First-principles data

NaHgF3 (P213) was studied in r²SCAN, where its Na RMS displacement per axis at 298 K equals 0.131 Å, its Hg RMS displacement per axis at 298 K equals 0.122 Å and its F RMS displacement per axis at 298 K equals 0.143 Å.
AgAl5S8 (F-43m) was studied in r²SCAN, where its Ag RMS displacement per axis at 298 K equals 0.111 Å, its Al RMS displacement per axis at 298 K equals 0.092 Å and its S RMS displacement per axis at 298 K equals 0.085 Å.
zinc-blende ZnS (F-43m, No. 216) was studied in r²SCAN, where its Zn RMS displacement per axis at 298 K equals 0.102 Å and its S RMS displacement per axis at 298 K equals 0.089 Å.
NdTeF (P4/nmm, No. 129) was studied in r²SCAN, where its Nd RMS displacement per axis at 298 K equals 0.082 Å, its Te RMS displacement per axis at 298 K equals 0.084 Å and its F RMS displacement per axis at 298 K equals 0.107 Å.
Within r²SCAN, ordered Sn0.75Ge0.25O2 (Immm, No. 71) is found to have a Sn RMS displacement per axis at 298 K of 0.054 Å, a Ge RMS displacement per axis at 298 K of 0.056 Å and an O RMS displacement per axis at 298 K of 0.072 Å.
Within r²SCAN, Hg2Ag2BaO4 (P4/nbm, No. 125) is found to have an Ag RMS displacement per axis at 298 K of 0.144 Å, a Ba RMS displacement per axis at 298 K of 0.106 Å, a Hg RMS displacement per axis at 298 K of 0.106 Å and an O RMS displacement per axis at 298 K of 0.125 Å.
Within r2SCAN+rVV10, TeSe5 (C2, No. 5) is found to have a Te RMS displacement per axis at 298 K of 0.127 Å and a Se RMS displacement per axis at 298 K of 0.136 Å.
Within r2SCAN+U, V2O3F (Imma, No. 74) is found to have a V RMS displacement per axis at 298 K of 0.062 Å, an O RMS displacement per axis at 298 K of 0.075 Å and a F RMS displacement per axis at 298 K of 0.085 Å.
Within r2SCAN+U, NiO (Fm-3m) is found to have a Ni RMS displacement per axis at 298 K of 0.059 Å and an O RMS displacement per axis at 298 K of 0.068 Å.
PtBa4O6 (R-3c, No. 167) was studied in r²SCAN, where its Ba RMS displacement per axis at 298 K equals 0.090 Å, its Pt RMS displacement per axis at 298 K equals 0.065 Å and its O RMS displacement per axis at 298 K equals 0.093 Å.
Tb2GeB2O8 (Pbcn, No. 60) was studied in r²SCAN, where its Tb RMS displacement per axis at 298 K equals 0.066 Å, its Ge RMS displacement per axis at 298 K equals 0.062 Å, its B RMS displacement per axis at 298 K equals 0.064 Å and its O RMS displacement per axis at 298 K equals 0.075 Å.
MgSiTeO6 (P-31c, No. 163) was studied in r²SCAN, where its Mg RMS displacement per axis at 298 K equals 0.076 Å, its Si RMS displacement per axis at 298 K equals 0.058 Å, its Te RMS displacement per axis at 298 K equals 0.052 Å and its O RMS displacement per axis at 298 K equals 0.067 Å.
SC16 GaAs was studied in r²SCAN, where its Ga RMS displacement per axis at 298 K equals 0.093 Å and its As RMS displacement per axis at 298 K equals 0.084 Å.
Within r²SCAN, o-MAX AlMo2TiC2 is found to have a Ti RMS displacement per axis at 298 K of 0.051 Å, a Mo RMS displacement per axis at 298 K of 0.052 Å, an Al RMS displacement per axis at 298 K of 0.077 Å and a C RMS displacement per axis at 298 K of 0.058 Å.
SnGaBa2As (P21/m, No. 11) was studied in r2SCAN+rVV10, where its Ba RMS displacement per axis at 298 K equals 0.121 Å, its Ga RMS displacement per axis at 298 K equals 0.119 Å, its Sn RMS displacement per axis at 298 K equals 0.118 Å and its As RMS displacement per axis at 298 K equals 0.116 Å.
NiMgSrF6 (P-31c, No. 163) was studied in r2SCAN+U, where its Sr RMS displacement per axis at 298 K equals 0.094 Å, its Mg RMS displacement per axis at 298 K equals 0.093 Å, its Ni RMS displacement per axis at 298 K equals 0.089 Å and its F RMS displacement per axis at 298 K equals 0.119 Å.
Within r²SCAN, TaGa2SbO8 (Cmmm, No. 65) is found to have a Ga RMS displacement per axis at 298 K of 0.062 Å, a Ta RMS displacement per axis at 298 K of 0.066 Å, a Sb RMS displacement per axis at 298 K of 0.056 Å and an O RMS displacement per axis at 298 K of 0.071 Å.
Within r²SCAN, KPuO5C (P63/mmc, No. 194) is found to have a K RMS displacement per axis at 298 K of 0.140 Å, a Pu RMS displacement per axis at 298 K of 0.083 Å, a C RMS displacement per axis at 298 K of 0.100 Å and an O RMS displacement per axis at 298 K of 0.118 Å.
Within r²SCAN, Ca3Ga2Sn2SiO12 (I41/acd) is found to have a Ca RMS displacement per axis at 298 K of 0.077 Å, a Ga RMS displacement per axis at 298 K of 0.063 Å, a Sn RMS displacement per axis at 298 K of 0.058 Å, a Si RMS displacement per axis at 298 K of 0.059 Å and an O RMS displacement per axis at 298 K of 0.075 Å.
LaAsP4 (P21/m, No. 11) was studied in r²SCAN, where its La RMS displacement per axis at 298 K equals 0.093 Å, its As RMS displacement per axis at 298 K equals 0.103 Å and its P RMS displacement per axis at 298 K equals 0.099 Å.
Within r2SCAN+rVV10, In3AgP2Se2 (P-4m2, No. 115) is found to have an Ag RMS displacement per axis at 298 K of 0.218 Å, an In RMS displacement per axis at 298 K of 0.112 Å, a P RMS displacement per axis at 298 K of 0.103 Å and a Se RMS displacement per axis at 298 K of 0.141 Å.
Within r2SCAN+U, Ba4FeRuO8 (Cmmm) is found to have a Ba RMS displacement per axis at 298 K of 0.079 Å, a Fe RMS displacement per axis at 298 K of 0.073 Å, a Ru RMS displacement per axis at 298 K of 0.059 Å and an O RMS displacement per axis at 298 K of 0.088 Å.
SrFe3P3O12 (Imma, No. 74) was studied in r2SCAN+U, where its Sr RMS displacement per axis at 298 K equals 0.093 Å, its Fe RMS displacement per axis at 298 K equals 0.074 Å, its P RMS displacement per axis at 298 K equals 0.065 Å and its O RMS displacement per axis at 298 K equals 0.084 Å.
Within r2SCAN+rVV10, Bi3Ba5F (I4/mcm, No. 140) is found to have a Ba RMS displacement per axis at 298 K of 0.139 Å, a Bi RMS displacement per axis at 298 K of 0.121 Å and a F RMS displacement per axis at 298 K of 0.127 Å.
PuNa5O6 (C2/m, No. 12) was studied in r²SCAN, where its Na RMS displacement per axis at 298 K equals 0.123 Å, its Pu RMS displacement per axis at 298 K equals 0.067 Å and its O RMS displacement per axis at 298 K equals 0.090 Å.
Within r²SCAN, Ga2Ba3N4 (Pnna, No. 52) is found to have a Ba RMS displacement per axis at 298 K of 0.103 Å, a Ga RMS displacement per axis at 298 K of 0.080 Å and a N RMS displacement per axis at 298 K of 0.102 Å.
Within r2SCAN+U, MnSi(BO3)2 (R-3) is found to have a Mn RMS displacement per axis at 298 K of 0.075 Å, a Si RMS displacement per axis at 298 K of 0.055 Å, a B RMS displacement per axis at 298 K of 0.063 Å and an O RMS displacement per axis at 298 K of 0.066 Å.
Within r²SCAN, otavite (CdCO3) (R-3c, No. 167) is found to have a Cd RMS displacement per axis at 298 K of 0.089 Å, a C RMS displacement per axis at 298 K of 0.087 Å and an O RMS displacement per axis at 298 K of 0.107 Å.
Within r²SCAN, SnB4O7 (Pmn21, No. 31) is found to have a Sn RMS displacement per axis at 298 K of 0.088 Å, a B RMS displacement per axis at 298 K of 0.059 Å and an O RMS displacement per axis at 298 K of 0.064 Å.
Within r2SCAN+U, Zn2CrV3O8 (R-3) is found to have a Zn RMS displacement per axis at 298 K of 0.072 Å, a Cr RMS displacement per axis at 298 K of 0.059 Å, a V RMS displacement per axis at 298 K of 0.062 Å and an O RMS displacement per axis at 298 K of 0.069 Å.
RhLaBa3O6 (R-3c, No. 167) was studied in r²SCAN, where its Ba RMS displacement per axis at 298 K equals 0.082 Å, its La RMS displacement per axis at 298 K equals 0.072 Å, its Rh RMS displacement per axis at 298 K equals 0.063 Å and its O RMS displacement per axis at 298 K equals 0.089 Å.
Cr3AlZn2S8 (R-3m, No. 166) was studied in r²SCAN, where its Zn RMS displacement per axis at 298 K equals 0.088 Å, its Al RMS displacement per axis at 298 K equals 0.083 Å, its Cr RMS displacement per axis at 298 K equals 0.072 Å and its S RMS displacement per axis at 298 K equals 0.076 Å.